Simulation summary

At the rev-vdW-DF2 level, a single Cu adatom on 4H-SiC(0001), with one H on each top Si atom (remark: the same calculation in r2SCAN+rVV10 missed its lab check on barriers) shows an E$_a$ for hopping along the fast-diffusion direction of 0.037 eV.
At the PBE0-D3(BJ)/SMD//B3LYP-D4 level, the wet-etch reaction in which aqueous OH⁻ breaks the Si-Si bond of silicon modeled as a SiH$_2$(OH)-SiF$_3$ cluster (microsolvated by 3 extra waters, 1 mol/L etchant, associative route) (remark: this method missed its lab check) shows a relative free energy of the product complex (PC) at 25 °C, with the sum of the isolated reactants set to zero of -96.1 kJ/mol.